| Compound | Method | Remark | Result |
|---|---|---|---|
| junction between LaLu0.5Ga0.5O3 and Pb0.5Sr0.5TiO3 on a (001) NdScO3 substrate | a dielectric-dependent hybrid with spin–orbit coupling | - | ΔEv (LaLu0.5Ga0.5O3 relative to Pb0.5Sr0.5TiO3) -0.712 eV; theoretical Eg(LaGa0.5Lu0.5O3) 6.605 eV; theoretical Eg(Sr0.5Pb0.5TiO3) 2.633 eV |
| tetragonal AlInAs2(100) [zincblende (110)]/tetragonal AlGaAs2(100) [zincblende (110)] interface | r²SCAN+rVV10 with dielectric-dependent hybrid r²SCAN band edges | not checked against measurements | ΔEv (AlInAs2 relative to AlGaAs2) 0.15 eV; ΔEc (AlInAs2 relative to AlGaAs2) -0.12 eV |
| 1L-germanium selenide/1L-tin disulfide | HSE06 with r²SCAN's spin-orbit shift | unreliable, as it has next to no gap | theoretical Eg(SnS2) 2.457 eV; theoretical Eg(GeSe) 1.819 eV |
| InAs0.75P0.25/In0.5Al0.5As0.875P0.125 on InP(001) | HSE06 with spin–orbit coupling | - | ΔEc (In0.5Al0.5As0.875P0.125 relative to InAs0.75P0.25) 0.624 eV; ΔEv (InAs0.75P0.25 relative to In0.5Al0.5As0.875P0.125) 0.312 eV; theoretical Eg(InAs0.75P0.25) 0.570 eV; theoretical Eg(In0.5Al0.5As0.875P0.125) 1.506 eV |